Calculated properties

Within transition-state theory on rev-vdW-DF2//r2SCAN+rVV10, the reaction O-H* + MoO2Cl2 → O-MoO2Cl* + HCl at a full inhibitor layer of (diethylamino)trimethylsilane (bound by SiMe3(NEt2) + H* → SiC3H9* + C4H11N; 2.8 per nm²), less one molecule per cell, on amorphous SiO2 film surface with an areal OH density of 4.1/nm² (10 Pa gas pressure, 1.45 nm² cell) (remark: not checked against measurements; one patch of a glass that a learned potential made; the slab has a lower form; with estimated vibrations) is found to have a log10 of the net rate per site in s⁻¹, ignoring competing reactions (250 °C) of -3.3, a log10 of the net rate per site in s⁻¹, ignoring competing reactions (400 °C) of -2.6 and a log10 of the net rate per site in s⁻¹, ignoring competing reactions (550 °C) of -2.1.
The reaction [C5H9O2]* + HfCp(NMe2)3 → NMe2* + [C5H9O2]Hf(C5H5)(NMe2)2 (HfCp(NMe2)3 = (cyclopentadienyl)tris(dimethylamido)hafnium) at a full inhibitor layer of pivalic acid (bound by tBuCOOH + NH2* → C5H9O2* + NH3; 3.4 per nm²), less one molecule per cell, on amorphous Si3N4 with 4.3 NH2 and 4.3 NH per nm² (1.16 nm² cell, gas at 10 Pa) was studied in transition-state theory on r2SCAN+rVV10 (remark: not checked against measurements; from a constrained structure, not a true saddle; its edge-sharing tetrahedra may be unusually reactive; one patch of a glass that a learned potential made; the final products' energy is unknown; the slab has a lower form; with estimated vibrations), where its log10 of the net rate per site in s⁻¹, ignoring competing reactions (150 °C) equals -48.1, its log10 of the net rate per site in s⁻¹, ignoring competing reactions (250 °C) equals -39.7 and its log10 of the net rate per site in s⁻¹, ignoring competing reactions (350 °C) equals -34.0.